Computed values

short-circuited Ru(0001)/Pca2_1-Hf0.5Zr0.5O2(111)/Ru(0001) heterostructure, 6 cation planes thick, ordered alloy, hcp Ru strained to fit the film, abrupt single-domain model, polarization counted from cubic fluorite, with Ta in place of the metal of the electrode's first plane at its top interface, polarized toward the top interface, at the interface that the polarization points toward by r²SCAN+rVV10 (remark: not checked against measurements; the film became distorted at an interface) → interfacial Hf–Ta contact density (Hf in the film, Ta in the electrode) 17.7 per nm², min. contact length (film Hf to electrode Ta) 2.99 Å, ⟨d⟩ of Hf(film)–Ta(electrode) contacts 3.35 Å